Calculated properties

With rVV10, we obtain for ScSb3Se2Te4 in Pm an enthalpy of formation of -0.48 eV/atom.
Calculations on ScCsSeTe in R3m with DFT-r2SCAN yield an electron band mass of 0.57 m₀.